We ran optPBE-vdW on RuTlF6 (R-3m) and found that its reciprocal of the direction-averaged inverse hole effective mass is 2.403 m_e and its largest atomic spin magnetic moment is 2.063 Bohr magnetons.
When the (11-20) surface of V4InAlC2 (P-6m2) (7.3 Å film) is calculated with HSEsol, the average DOS within approximately ±0.2 eV of the Fermi level is 0.364 states/eV per atom.
When a Ga substitutional on Zn in Ni4Cu3Zn (I4/mmm) (1 in 4) is calculated with r2SCAN+SOC, the average DOS within approximately ±0.4 eV of the Fermi level is 1.065 states/eV per atom.
When a Cr substitutional on Mn in Na2PbMnCl6 (R3) (1 in 4) is calculated with r2SCAN+rVV10, the net spin magnetisation per cell is 19 Bohr magnetons and the largest atomic spin magnetic moment is 4.557 Bohr magnetons.
When a neutral Pt antisite on the Si site (6-fold site) in MgScPt4Si2 (Amm2) (24-atom cell, from the pure elements) is calculated with PET-MAD-S 1.6 (machine-learned potential), the defect formation energy is 2.1 eV.
When a Be substitutional on Pt in orthorhombic PtSi (Pnma) (1 in 16) is calculated with DFT-PBEsol, the average DOS within approximately ±0.4 eV of the Fermi level is 0.247 states/eV per atom.
When a neutral Sr antisite on the Ba site in ordered Ba0.5Sr0.5Zn (P4/mmm) (32-atom cell) is calculated with DFT-r2SCAN, the average DOS within approximately ±0.4 eV of the Fermi level is 0.747 states/eV per atom.
We ran DFT (LDA) on a Se substitutional on Cl (site 2 of 4) in AgCl (R3m) (1 in 16) (remark: doubtful: the moment doesn't fit the electron count, so bands are partly filled on this k-mesh) and found that its net spin magnetisation per cell is 0.776 Bohr magnetons and its largest atomic spin magnetic moment is 0.334 Bohr magnetons.
When Ba2PtPdGa6 (R-3m) is calculated with DFT-PBEsol, the bulk elastic modulus is 74 GPa.
When a 2D slab of CrOCl is calculated with DFT-PBEsol, the EA is 4.9 eV.
We ran DFT-r2SCAN on As substituting for S in NaBaAgSnS4 (I-4) (25% As) and found that its a-axis lattice constant is 7.170 angstrom, its c-axis lattice parameter is 8.092 angstrom, its mean dopant–neighbour distance over the 3 closest atoms is 2.706 angstrom and its atomic volume change ΔΩ/Ω0 is 0.461 %.
When a neutral missing S atom (6-fold site) in Sr4GeS5 (I4) (40-atom cell) is calculated with DFT-HSE06, the theoretical width of the largest electronic gap close to EF is 1.701 eV and the theoretical occupied-unoccupied gap is 1.435 eV.
We ran SG4 on the (110) surface of SrNi4P2 (Cmmm) (14.9 Å film) and found that its average DOS within approximately ±0.2 eV of the Fermi level is 0.839 states/eV per atom.
We ran DFT-r2SCAN on a neutral missing Cs atom in CsK3Au2Sb2 (Pm) (32-atom cell, from the pure elements) and found that its defect formation energy is 1.5 eV.
We ran DFT-r2SCAN on a neutral native Ga interstitial in ScInGaN3 (Cm) (36-atom cell) (remark: doubtful: the result may have an error that comes from the set-up or the analysis) and found that its largest displacement of a host atom is 1.872 angstrom.
We ran DFT-r2SCAN on a K substitutional on Sr (10-fold site) in Sr3AlO4F (I4/mcm) (1 in 12) and found that its energy of substitution is 4.1 eV.